Computed values

low-density a-InGaZnO₄ (ρ = 5.24 g/cm³), Zn atom (bonded to 4 O at 1.93 to 2.03 Å), pristine, quenched model 8; HSE06 on r²SCAN geometries (remark: such values missed their lab check; a learned potential made the glass); C_Q(⁶⁷Zn): 16.3 MHz